Calculated properties

DFT-r2SCAN run on reduced-density amorphous InGaZnO4 (ρ = 4.75 g cm⁻³), In atom (bonded to 5 O at 2.04 to 2.28 Å), quenched sample no. 2, free of defects (remark: such values missed their lab check, which had only other elements; a learned potential made the glass) finished: quadrupole coupling C_Q of ¹¹⁵In = -317 MHz, field-gradient asymmetry η = 0.76